Ge in Si(001) at +4% strain under Br at Δμ = −0.3 eV
functional: LDA
E_surf: 0.525 J/m²
average surface stress f: 0.319 N/m
chemical-potential margin to the nearest phase boundary: 0.81 eV
seg. energy: -0.0431 eV